Calculated properties

zinc-blende GaP [F-43m], Cd on Ga's site next to O on P's site, charge 0, atom: P with 3 Ga at 2.32 to 2.35 Å and 1 Cd at 2.50 Å, 2.5 Å from the defect by r2SCAN ΔSCF (remark: such values missed their lab check, which had only other elements; one k-point can split like atoms by about 0.3 eV) → binding-energy shift of the P 2p photoemission peak from its position in the defect-free material -0.39 eV, initial-state component of the phosphorus 2p XPS chemical shift, referenced to the defect-free host -0.39 eV, final-state contribution to the P 2p core-level shift relative to the perfect crystal 0.00 eV
aq. reaction producing SiF$_4$ + SiH$_3$(PH$_2$) from HF + SiF$_3$(SiH$_2$PH$_2$), 1 molar in pure water, molecules treated as undissociated, explicit solvent omitted by r2SCAN-D4/SMD//B3LYP-D4 (remark: checked against only a few measurements; the continuum hydrates HF too weakly) → free energy of reaction ΔG$_r$ (T = 25 °C) -130.8 kJ mol⁻¹
HfO$_2$ (hafnium oxide) [Pca2$_1$, orthorhombic], (V$_{O}$–La$_{Hf}$) defect complex, charge 0, spin 1/2, on the O site with 3 Hf at a mean 2.10 Å, about C1 symmetry, nucleus: O with 4 Hf at 2.04 to 2.25 Å, 5.47 Å from the atom with the most spin by PBEsol on HSE06 geometries (remark: the electron may be partly the host's own) → isotropic hyperfine parameter a for ¹⁷O -8.57 MHz, ¹⁷O anisotropic HFCC A$_{aniso}$ (A∥ = A$_{iso}$ + 2A_aniso) -1.52 MHz, ¹⁷O nuclear quadrupole coupling e²Qq/h -1.01 MHz, integrated spin magnetization in the atom's Voronoi volume 0.011 electrons
gaseous AlCl2(NSi2H6), name: dichloro(disilylamido)aluminium by G0W0@ωB97X-D3(BJ)//ωB97X-D3(BJ) → binding energy of the occupied level numbered 1 from the HOMO, degenerate sets counted once 10.5 eV
SiC [P6$_3$mc, hexagonal], interstitial N at the Si core of the Frank partial of vacancy type, 4H polytype, b = 1/4[0001], ξ along ⟨11-20⟩, faulted (0001) plane, lowest-energy core among those searched, 12.3 Å line length per defect by dielectric-dependent r2SCAN hybrid on r2SCAN geometries (remark: the same calculation in r2SCAN missed its lab check in Si; the clean core has a lower form, which was corrected for) → dislocation binding energy of the defect with charge 0, positive if attractive 5.17 eV
bixbyite In2O3 [Ia-3], C on O's site next to interstitial H, net spin 0 μB at charge +3 and 1 μB at charge +2, in a metastable form at charge +3 by HSE06 (remark: it has rearranged away from the named sites; one charge is never the lowest (negative U); such values missed their lab check) → reorganisation energy λ for q = +3, starting at the q = +2 equilibrium geometry 1.19 eV, S$_{HR}$ in charge state +3, from the geometry of charge state +2 48, effective phonon energy at charge +3, +3/+2 configuration coordinate 22 meV, effective phonon energy at charge +2, +3/+2 configuration coordinate 28 meV
α-Al$_2$O$_3$ [R$\bar{3}$c, rhombohedral], Re$_{Al}$, total spin moment of 1 μB in the +3 charge state and 2 μB in the +2 charge state by r2SCAN → offset ΔQ of the potential energy curve minima for charge states +3 and +2 1.09 amu^½ Å, peak atomic displacement for the +3/+2 charge-state pair 0.13 angstrom
tetragonal SrTiO$_3$, vanadium dopant on a Ti site, charge -1, spin 1, about C1 symmetry, nucleus: O with 1 Ti at 1.92 Å, 1 V at 1.97 Å and 3 Sr at 2.66 to 2.84 Å, 1.97 Å from the atom with the most spin by DD-PBE0 on HSE06 geometries (remark: some of the distortion may be the host's own) → isotropic hyperfine parameter a for ¹⁷O 3.35 MHz, ¹⁷O anisotropic HFCC A$_{aniso}$ (A∥ = A$_{iso}$ + 2A_aniso) -1.35 MHz, ¹⁷O nuclear quadrupole coupling e²Qq/h -1.28 MHz, integrated spin magnetization in the atom's Voronoi volume 0.007 electrons
zircon (ZrSiO$_4$), (La$_{Zr}$–La$_{Zr}$) defect complex, charge -1, spin 1/2, about Cs symmetry, nucleus: La with 8 O at 2.27 to 2.49 Å, part of the defect, 2.39 Å from the atom with the most spin by DD-PBE0 on HSE06 geometries (remark: the isotropic part lacks core polarization) → ¹³⁹La Fermi contact hyperfine coupling -10.5 MHz, axial component T of the ¹³⁹La A-tensor (A∥ = a$_{iso}$ + 2T) 35.9 MHz
amorphous InGaZnO_x (In/Ga/Zn molar ratio 1/3/2), Zn atom (bonded to 4 O; 3.73 Å from the defect) at an O vacancy with one H 3.9 Å away (charge -1; as H on metal; the missing O was bonded to 2 Ga and 1 Zn; the metals nearest to the vacant site are Zn at 1.2 Å, Ga at 1.8 Å, Ga at 2.2 Å, Zn at 3.1 Å and Zn at 3.6 Å) by r2SCAN (remark: such values missed their lab check; a learned potential made the glass; metals trap two of the electrons, and in HSE06 such forms are almost never as stable as charge +1; includes a lasting rearrangement of the glass; the sign means little, as η is near 1) → C_Q(⁶⁷Zn) -22.5 MHz, asymmetry η$_Q$ of the quadrupole coupling tensor 0.98
the aqueous cleavage of the Si-N bond of Si(NH2)2(OH)-NHSiH3 (a cluster model of silicon nitride) by H3PO4, 6 further explicit waters, etchant at 1 mol/L, associative path by ωB97M-V/SMD//B3LYP-D4 (remark: this method missed its lab check) → relative Gibbs energy of the post-reaction complex (25 °C, separated reactants as zero) -94.9 kJ mol⁻¹
gaseous BFBr, name: bromofluoroboron by binary-encounter-Bethe (BEB) theory on G0W0 levels//ωB97X-D3(BJ) (remark: not checked against measurements) → total cross section for ionization by electron impact at 10 eV 0.0462 Å², total cross section for ionization by electron impact at 12 eV 0.222 Å², total cross section for ionization by electron impact at 15 eV 1.09 Å², total cross section for ionization by electron impact at 20 eV 2.57 Å², total cross section for ionization by electron impact at 30 eV 4.73 Å², total cross section for ionization by electron impact at 50 eV 6.46 Å²
the aqueous cleavage of the Nb-N bond of NbO(OH)2-NHNbO(OH)2 (a cluster model of the oxidised surface of a nitride of Nb) by HF with H3O⁺, 3 further explicit waters, etchant at 1 mol/L, its parts already together, a path on which the metal first binds the new group by B3LYP-D4/C-PCM (remark: this method missed its lab check; the metal has fewer neighbors than in many solids, so may react far more easily than its film; the metal may hold too few waters; ωB97M-V's barriers on metals are below measured ones; forms with a further bridge, which can be much lower, were left out) → G(top) − G(bottom) at 25 °C for the two points that set the ωB97M-V barrier 22.2 kJ mol⁻¹
individual H atom on the (100) surface of Ag by PBEsol (remark: the same calculation in r2SCAN+rVV10 missed its lab check on barriers) → lowest hopping diffusion barrier 0.114 eV
Pca2_1 Hf$_{0.5}$Zr$_{0.5}$O$_2$:(Gd,Ge) with 6.25% Gd and 3.12% Ge on the cation sublattice and 1.56% charge-compensating V_O on the O sublattice, at zero stress, single quasirandom Zr$_{15}$Hf$_{14}$Gd$_2$GeO$_{63}$ supercell without domain walls, tensor axes: 1 long axis, 3 along P (P = 0 in fluorite) by HSE06 (remark: not checked against measurements; functionals disagree widely) → piezoelectric strain constant d$_{33}$ -0.5 pm/V, film piezoelectric modulus d33,f under substrate clamping, along c -1.96 pm/V
monoclinic ZrO$_2$, (N$_{O}$–Ga$_{Zr}$) defect complex, charge +1, spin 1/2, on the O site with 3 Zr at a mean 2.09 Å, about C1 symmetry, nucleus: Zr with 6 O at 2.03 to 2.30 Å and 1 N at 2.23 Å, 2.23 Å from the atom with the most spin by PBEsol on HSE06 geometries (remark: this charge is never the stable one; the isotropic part lacks core polarization) → b(⁹¹Zr) (axial hf coupling, A∥ = a + 2b) 0.44 MHz
Ga substituting for Si near the SiO$_2$/Al$_{0.25}$Ga$_{0.75}$N interfaces on both polar faces, interface 2 between Al$_{0.25}$Ga$_{0.75}$N (N face, (000$\bar{1}$)) and amorphous SiO$_2$, 2.0 Å into the SiO$_2$, mixed site with 1 N and 3 O neighbours by HSE06 (remark: one site in one model) → net spin magnetic moment in charge state 0 1 μ_B, Ga–O bond length, the shortest bond of the Ga atom, in charge state 0 1.757 angstrom, q$_{IAO}$(Ga), charge state 0 1.18 e, largest atomic Hirshfeld spin population, on N, charge state 0 0.71 μ_B
the reaction Rh(acac)* → Rh* + acac* on Rh(100), acac: acetylacetonate by rev-vdW-DF2 (remark: this method puts whole depositions too far uphill) → energy of reaction with all species adsorbed separately 0.09 eV
the reactant complex of the gas-phase ligand exchange GaH2(C2H5) + BH3 → GaH3 + BH2CH2CH3, singlet by ωB97X-D3(BJ) → B-C bond distance (bond that forms during the reaction) 3.53 angstrom, Mayer bond index of the B-C bond that the reaction creates 0.00
amorphous InZnO_x (In/Zn = 1/2), Zn atom (bonded to 4 O; 3.51 Å from the defect) at an O vacancy with two H 4.1 and 4.2 Å away (charge 0; as two H on metals; the missing O was bonded to 4 In; the metals nearest to the vacant site are In at 2.3 Å, In at 2.6 Å, In at 2.6 Å, In at 2.8 Å and Zn at 3.0 Å) by LAK on r2SCAN geometries (remark: such values missed their lab check; a learned potential made the glass) → C_Q(⁶⁷Zn) 33.0 MHz
ordered Hf$_{0.5}$Zr$_{0.5}$O$_2$ [Pc, monoclinic], (Ti$_{Hf}$–Al$_{Zr}$) defect complex, polar orthorhombic phase, Hf and Zr in alternate (001) planes, charge 0, spin 1/2, about C1 symmetry, nucleus: Zr with 7 O at 2.03 to 2.30 Å, 3.69 Å from the atom with the most spin by DD-PBE0 on HSE06 geometries (remark: a lower, rearranged state exists; the isotropic part is numerically unsure by about 3 MHz; the isotropic part lacks core polarization) → isotropic component of the ⁹¹Zr hyperfine tensor 2.14 MHz
clean (110)-oriented molybdenum surface, one impact of a neutral 50 eV Ar atom, at normal incidence, lateral offsets 1.56 Å and 1.68 Å from two Mo atoms at the top, surface at 0 K, at F$_{max}$ on the projectile by PBEsol on r2SCAN geometries (remark: not checked against measurements; one trajectory, not a mean) → potential energy V (zero for the slab at rest with the projectile far away) 27.60 eV
6-cation-layer rutile (P42/mnm) TiO$_2$(110) slab in vacuum, 2×1 cell, bare, 2 Sc on Ti sites and 1 O vacancy per 38 Å² cell, dopants in the outermost cation layer by one-shot HSE06 on r2SCAN+rVV10 orbitals and geometries (remark: not checked against measurements; the k-mesh can miss a band edge) → ionization energy of the surface near the dopants 7.58 eV, far-side ionization potential (IP) 8.25 eV
third transition state for cleavage of the Si–Ge bond in the SiGe cluster model Si(OH)F$_2$-GeH$_3$ by HF$_2$⁻ in aqueous solution, 3 further explicit waters, etchant at 1 mol/L, associative path; at this point: Si-Ge breaks by ωB97M-V/SMD//B3LYP-D4 → WBI of the Si–Ge bond to the leaving group 0.08, IAO atomic charge at the Si centre 2.05 e, leaving Ge atom charge (IAO) -0.39 e
C [Fd$\bar{3}$m, cubic], S$_{C}$, charge +1, spin 1/2, about C3v symmetry, nucleus: C with 4 C at 1.54 to 1.56 Å, 2.83 Å from the atom with the most spin, mean of 3 alike by r2SCAN on HSE06 geometries (remark: in a test radical the isotropic part was over 25% off the all-electron value) → ¹³C Fermi contact term a 12.8 MHz, axial component b of the carbon-13 hyperfine tensor (A∥ = a + 2b) 0.89 MHz
H$_2$PO$_4$⁻-induced splitting of the Si–N bond of the water-solvated silicon nitride cluster Si(NH$_2$)F$_2$-NHSiH$_3$, explicit solvation by 3 further H2O, 1 mol dm⁻³ etchant, by an associative mechanism by PBE0-D3(BJ)/SMD//B3LYP-D4 (remark: this method missed its lab check; probably overstates the barrier, as another protonated group would leave first; ωB97M-V's Si-N barriers are far below those from measured etch rates) → ΔG‡(25 °C, largest rise from reactants or any earlier minimum) 35.3 kJ mol⁻¹, log₁₀(k$_{TST}$/s⁻¹) per bond (25 °C, [etchant] = 1 M) 6.6
gas-phase dissociative ionization e⁻ + TeH(NEt2) → Te(NEt2)⁺ + H + 2 e⁻ by B2GP-PLYP-D3(BJ)//ωB97X-D3(BJ) (remark: not checked against measurements; a ground state's spin is unsure) → reaction threshold energy from thermochemistry at 0 K 9.61 eV
In$_2$SSe (GaSe structure) bilayer, layers ordered Se-In-In-S then S-In-In-Se going up, under AbbA BccB → AbbA CaaC sliding, stacking listed bottom to top, anions in uppercase by optB86b-vdW (remark: not checked against measurements; sensitive to the choice of valence shells) → interlayer binding energy E$_b$ 19.08 meV/Å², interlayer slip barrier 23.14 meV per unit cell, E$_{barrier}$/A for interlayer sliding 1.717 meV/Å², maximum shear stress along the interlayer sliding path 381 MPa
Si(111), with one Cl on each top Si atom, surface Si atom (bonded to 3 Si, and to F of the adsorbate; 1.3 Å below the adsorbate-free surface's top heavy atom) beside reacted F2 (split into 2 × F (on Si)), coverage 0.87 per nm² by r2SCAN+rVV10 (remark: other products may be lower) → shortest Si–Si bond length 2.36 angstrom, largest bond length d(Si–Si) 2.37 angstrom, length of the Si-F bond to the adsorbed species 1.60 angstrom
protonolysis reaction SiCl$_2$(OH)$_2$(g) + H$_2$O(g) → SiCl(OH)$_3$(g) + HCl(g) by PBE0-D3(BJ)//ωB97X-D3(BJ) → molar reaction enthalpy Δ$_r$H at T = 298 K -14.8 kJ mol⁻¹
TiTaN$_2$ (titanium tantalum nitride) [I4$_1$/amd, tetragonal], Pt$_{i}$, alloy with an ordered atomic arrangement by optB86b-vdW on r2SCAN geometries (remark: not checked against measurements; it pushes an atom of N off its site) → solution energy of Pt relative to bulk Pt 9.12 eV
titanium-doped HfO$_2$, antipolar orthorhombic phase (Pbca), dopant concentration 6.25% of cation sites, coherent with the (111) plane of the polar phase at -2% biaxial strain, in its own most stable orientation, one SQS supercell (Hf$_{30}$Ti$_2$O$_{64}$) by PBEsol (remark: not checked against measurements) → shortest pseudocubic lattice parameter 4.941 angstrom, b$_{pc}$ (a$_{pc}$ ≤ b$_{pc}$ ≤ c$_{pc}$) 4.998 angstrom, long-axis lattice parameter of the pseudocubic cell 5.169 angstrom